Within PET-MAD-S 1.6 (machine-learned potential), MgZnO$_{2}$ (P3m1) (biaxial ε$_{∥}$ = -0.75%, (11-20) plane) is found to have a strain energy of 0.698 meV/atom and an avg. in-plane stress (+ = tension) of -1.252 GPa.